{"compound": "orthorhombic InGaN2 (indium gallium nitride)", "space_group": "Pmc2_1", "system": "(010) surface plane, t_film = 11.6 Å", "method": "GGA-PBEsol", "electron affinity χ [eV]": 4.4}
{"compound": "tetragonal Cd2Zn3Se5 (cadmium zinc selenide)", "space_group": "I-4m2", "system": "(100) surface plane, t_film = 6.1 Å", "method": "LDA", "electron affinity χ [eV]": 4.2}
{"compound": "trigonal Sr2CdO3 (strontium cadmium oxide)", "space_group": "P-3m1", "system": "(11-20) surface plane, t_film = 10.6 Å", "method": "optB86b-vdW", "electron affinity χ [eV]": 2.4}
{"compound": "Li2WO4-IV (001) surface", "system": "t_film = 12.5 Å", "method": "GGA-PBEsol", "electron affinity χ [eV]": 3.4}
{"compound": "Cd2ZnS2Te", "space_group": "P3m1", "system": "(11-20) surface, 6.2 Å film", "method": "HSE03+SOC", "electron affinity χ [eV]": 3.7}
{"compound": "orthorhombic Mg2HgZn2Te5 (magnesium mercury zinc telluride)", "space_group": "Imm2", "system": "(100) surface plane, t_film = 4.4 Å", "method": "HISS", "electron affinity χ [eV]": 3.0}
{"compound": "orthorhombic MgZn2S2Te (100) surface", "space_group": "Imm2", "system": "t_film = 10.0 Å", "method": "PBEsol+D3(BJ)", "electron affinity χ [eV]": 3.6}
{"compound": "RbBi2Br7", "space_group": "P-1", "system": "(100) surface, 14.7 Å film", "method": "r²SCAN", "electron affinity χ [eV]": 4.1}
{"compound": "monoclinic Ba2GeNAs (010) surface", "space_group": "P2_1/m", "system": "t_film = 6.3 Å", "method": "GGA-PBEsol", "electron affinity χ [eV]": 2.6}
{"compound": "BiSbTe2Se", "system": "isolated sheet", "method": "HSE06@PBE", "electron affinity χ [eV]": 4.5}
{"compound": "Ga2TeSe", "system": "neutral Se vacancy in a sheet, 32-atom cell", "method": "r2SCAN+D3(BJ)", "electron affinity χ [eV]": 4.5}
{"compound": "tetragonal Rb2TeCl6 (101) surface", "space_group": "I4/m", "system": "t_film = 17.7 Å", "method": "GGA-PBEsol", "electron affinity χ [eV]": 3.6}
{"compound": "hexagonal MgCuP (magnesium copper phosphide)", "space_group": "P6_3mc", "system": "(11-20) surface plane, t_film = 7.9 Å", "method": "vdW-DF2", "electron affinity χ [eV]": 3.8}
{"compound": "trigonal Zn6S5Se (10-10) surface", "space_group": "P31m", "system": "t_film = 11.4 Å", "method": "GAM", "electron affinity χ [eV]": 3.4}
{"compound": "cubic NbSeI (001) surface", "space_group": "F-43m", "system": "t_film = 10.7 Å", "method": "HSE06", "electron affinity χ [eV]": 4.2}
{"compound": "monoclinic SrV3O8 (strontium vanadium oxide)", "space_group": "C2/m", "system": "(100) surface plane, t_film = 8.6 Å", "method": "r²SCAN", "electron affinity χ [eV]": 4.9}
{"compound": "cubic RhSbS (001) surface", "space_group": "P2_13", "system": "t_film = 9.0 Å", "method": "mTASK", "electron affinity χ [eV]": 4.2}
{"compound": "monoclinic Cd4ZnS3Se2 (010) surface", "space_group": "Cm", "system": "t_film = 4.1 Å", "method": "HSE06", "electron affinity χ [eV]": 3.4}
{"compound": "monoclinic MgCd4Se2Te3 (010) surface", "space_group": "Cm", "system": "t_film = 6.7 Å", "method": "r²SCAN", "electron affinity χ [eV]": 3.7}
{"compound": "monoclinic BaLaAgS3 (barium lanthanum silver sulfide)", "space_group": "P2_1/m", "system": "(010) surface plane, t_film = 8.5 Å", "method": "HSE06", "electron affinity χ [eV]": 2.4}
{"compound": "trigonal BSe", "space_group": "P-3m1", "system": "isolated sheet, 2-layer", "method": "rVV10", "electron affinity χ [eV]": 3.1}
{"compound": "monoclinic RhTeCl", "space_group": "C2/m", "system": "isolated sheet, 3-layer", "method": "optB88-vdW", "electron affinity χ [eV]": 4.5}
{"compound": "CsVCl6", "space_group": "F-43m", "system": "(110) surface, 10.6 Å film", "method": "GGA-PBEsol", "electron affinity χ [eV]": 6.2}
{"compound": "monoclinic HfO2 (hafnium oxide)", "space_group": "C2/m", "system": "(010) surface plane, t_film = 11.8 Å", "method": "HSE06", "electron affinity χ [eV]": 2.1, "expt.": "HfO2 (phase not stated): electron affinity = 2.5 eV"}
{"compound": "rhombohedral MgTi3O6 (magnesium titanium oxide)", "space_group": "R-3", "system": "(11-20) surface plane, t_film = 7.7 Å", "method": "HSE06", "electron affinity χ [eV]": 3.6}
{"compound": "tetragonal Hf2NiSi2 (hafnium nickel silicide)", "space_group": "P4/mbm", "system": "(100) surface plane, t_film = 6.1 Å", "method": "HSE06", "electron affinity χ [eV]": 3.8}
{"compound": "α-TeVO4 (001) surface", "system": "t_film = 12.1 Å", "method": "HSE12", "electron affinity χ [eV]": 3.8}
{"compound": "CsHSe", "space_group": "P21/m", "system": "(110) surface, 10.8 Å film", "method": "mBEEF", "electron affinity χ [eV]": 1.3}
{"compound": "rhombohedral SrBiO3 (strontium bismuth oxide)", "space_group": "R-3", "system": "(11-20) surface plane, t_film = 6.1 Å", "method": "r2SCAN+D3(BJ)-ATM", "electron affinity χ [eV]": 4.2}
{"compound": "monoclinic ZrSnSSe3", "space_group": "Pm", "system": "isolated sheet, 1L", "method": "HSE06+D3", "remark": "doubtful", "electron affinity χ [eV]": 5.1}
{"compound": "YI3 (yttrium iodide)", "system": "isolated sheet", "method": "GGA-PBEsol", "electron affinity χ [eV]": 3.6}
{"compound": "rhombohedral ZnSiO3 (11-20) surface", "space_group": "R3m", "system": "t_film = 9.4 Å", "method": "GGA-PBEsol", "electron affinity χ [eV]": 4.1}